- polar orthorhombic (Pca21) Hf0.5Zr0.5O2 with La on 12.5% of the cation sites and compensating vacancies on 3.12% of the O sites, stress-free, one quasi-random Hf14Zr14La4O62 cell: DFT-HSE06 (remark: not checked against measurements; the polar phase is strongly distorted) arithmetic mean of the Voigt and Reuss bulk moduli 187 GPa, isotropic aggregate shear modulus, (GV + GR)/2 83 GPa
- non-crystalline SiCN hydrogenated to 21 at.% H (cell formula Si₄₆N₃₂C₂₆H₂₈), one NH3 molecule, site of lowest insertion energy in one supercell, nearest atom of the unperturbed glass 1.57 Å from its center, tightest contact H–H 1.62 Å, thermal motion neglected: r2SCAN+rVV10 (remark: the glass is a bond-switching model; bonds of the glass change; for the intact gas, which may also react with the glass) highest harmonic frequency of the guest (host atoms fixed) 3420 cm-1, harmonic wavenumber ν̃ of the 2nd highest guest mode in a rigid glass matrix 3120 cm-1, 3rd highest guest harmonic frequency in the frozen-host approximation 2350 cm-1, 4th largest harmonic wavenumber of the guest species with the host immobilized 1560 cm-1, 5th largest harmonic wavenumber of the guest species with the host immobilized 1470 cm-1, 6th largest harmonic wavenumber of the guest species with the host immobilized 1290 cm-1
- amorphous Al2O3 with 7.2 OH per nm², phenol adsorbed, 1.11 nm² cell, gas at 10 Pa: transition-state theory on ωB97M-V//r2SCAN+rVV10 (remark: not checked against measurements; includes a surface proton's move; one patch of a glass that a learned potential made; the slab has a lower form) log10 of the equilibrium fractional coverage by the intact molecule at 250 °C, ignoring reactions -2.1
- substitutional Pt at the Ni site 3.8 Å below the Si-terminated NiSi₂(111) surface: rev-vdW-DF2 (remark: this method missed its lab check on pure metals) E_f(Pt_Ni) vs. solid Pt and FM bulk Ni 0.01 eV
- gas-phase reaction Mo(NEt2)5 → MoH(NEt2)4 + EtN=CHMe: PBE0-D3(BJ) (remark: not checked against measurements) one-step enthalpic barrier at 298 K 168.2 kJ/mol, activation entropy ΔS‡ at T = 298 K and p = 1 bar for a single step 6 J/(mol K)
- S substituting for Ni at the Σ3 (112)[1-10] symmetric tilt grain boundary in CsCl-type NiAl, one solute atom per 0.80 nm²: RPBE (remark: not checked against measurements) E_seg,min (from a substitutional site in bulk NiAl, negative if bound) -0.63 eV
- amorphous In-Ga-Zn-O (In:Ga:Zn = 4:2:3), O atom (bonded to 2 In, 1 Ga and 1 Zn; 2.88 Å from the defect) at an O vacancy holding one H (charge +1; as H on metal; the missing O was bonded to 1 In, 1 Ga and 1 Zn; nearest metals Ga at 1.8 Å, In at 2.1 Å, Zn at 2.4 Å, In at 3.2 Å and Zn at 3.3 Å): DFT-r2SCAN (remark: not checked against measurements; a learned potential made the glass; without the cell's charged background, about 0.2 eV higher per unit of positive charge; with the core hole its sign may differ) initial-state ΔBE(O 1s) vs. the O mean in the defect-free film 0.64 eV, initial-state chemical shift of the O 1s XPS binding energy from the same atom's defect-free value 0.13 eV
- single Si atom on freestanding pristine 1L h-BN, landing-site geometry: HSE06-D3(BJ) on r2SCAN+rVV10 geometries net magnetic moment 2 Bohr magnetons, theoretical E_LUMO − E_HOMO at Γ (72 sheet atoms per periodic cell) 2.50 eV